Calculations on gaseous OsF6 (from the crystal with space group Pnma, 4 formula units per primitive cell) with r2SCAN on an unrelaxed geometry taken from a crystal yield a S = 0 − S = 1 energy difference of 83 kJ/mol.